Computed values

The (210) surface of Cs6Pb5InBr18 (P-1) was studied in r²SCAN+rVV10, where its surface energy equals 0.23 J/m².
Within r²SCAN+rVV10, N4 Si2 W1 (R3m) is found to have a bulk modulus of 136 GPa.
Ga16 Pt7 Zr6 (Fm-3m) was studied in r2SCAN meta-GGA, where its computed band gap equals 0.00 eV.
Within r2SCAN meta-GGA, Sr2Cu2ThS5 (C2/m) is found to have an electronic permittivity by r2SCAN of 6.25.
Within r2SCAN meta-GGA, Ni1 S3 Sc2 (C2/c) is found to have a net moment of 0.00 μB per atom.
Within r²SCAN+rVV10, Al1 O4 V1(001) (C2/m) is found to have a semilocal ionisation energy of 7.56 eV and a semilocal electron affinity of 4.86 eV.
Within r²SCAN+U+rVV10, F20 Mg1 Mo3 (P2_1/c) is found to have a computed least direct gap of 2.53 eV and a computed band gap with spin-orbit coupling of 2.51 eV.
Within r2SCAN meta-GGA, Al2 Ga4 O7 (Cmc2_1) is found to have a hole self-trapping energy of 0.53 eV and a depth of the self-trapped hole's level of 1.60 eV.